Computed values

Calculations on Nb-site Ti in KNaLaNbO₅ in P4/nmm (growth conditions giving the lowest defect formation energy) with r2SCAN with HSE06 band edges (remark: further charges may be stable) yield an E_form (EF at midgap) of -0.29 eV. Calculations on Co on Ba's site in rhombohedral BaTiO3 in R3m (in the growth that favours it most) with r2SCAN with HSE06 band edges yield an E_form (EF at midgap) of 1.75 eV. Calculations on Sn-site Al in SrSn(PO₄)₂ in C2/c (growth conditions giving the lowest defect formation energy) with r2SCAN with HSE06 band edges (remark: further charges may be stable) yield an E_form (EF at midgap) of 0.11 eV. Calculations on a Bi-on-La antisite in LaBiO₄ in C2/c (in equilibrium with the host's decomposition products) with r2SCAN with HSE06 band edges yield an E_form (EF at midgap) of 0.13 eV. Calculations on Ba-site K in Ba₂(BO₃)Br in P3̄m1 (2d position, fractional coordinates 1/3, 2/3, 0.7, growth conditions that best promote this defect) with r2SCAN with HSE06 band edges (remark: further charges may be stable) yield an E_form (EF at midgap) of -0.31 eV. Calculations on Sb-site Sn in SbPO₄ in P2₁/m (growth conditions giving the lowest defect formation energy) with r2SCAN+rVV10 with HSE06 band edges yield an E_form (EF at midgap) of 0.54 eV. Calculations on vanadium-site Mo in AlVO₄ in P1̄ (Wyckoff 2i, x = 0.48, y = 0.2, z = 0.38, growth conditions giving the defect its lowest formation energy) with r2SCAN with HSE06 band edges (remark: further charges may be stable) yield an E_form (EF at midgap) of -0.19 eV. Calculations on Al on Ti's site in In2Ti2O7 in C2/m (in the growth that favours it most) with r2SCAN with HSE06 band edges yield an E_form (EF at midgap) of 0.72 eV. With r2SCAN with HSE06 band edges, we obtain for a vanadium-on-Ga antisite in GaVO₄ in Cmcm (growth conditions giving the lowest defect formation energy) an E_form (EF at midgap) of 0.16 eV. Calculations on As on Si's site in La2Si2O7 in P1 (site 1a at 0.46 0.87 0.05, in the growth that favours it most) with r2SCAN with HSE06 band edges yield an E_form (EF at midgap) of 0.61 eV. Calculations on Eu on Bi's site in Bi12SiO20 in I23 (in the growth that favours it most) with r2SCAN with HSE06 band edges yield an E_form (EF at midgap) of 0.81 eV. With r2SCAN with HSE06 band edges, we obtain for Bi-site W in Ba₅Bi₂O₁₀ in Cc (4a position, fractional coordinates 0.02, 0.35, 0.7, equilibrated with the crystal's decomposition phases) an E_form (EF at midgap) of 0.61 eV.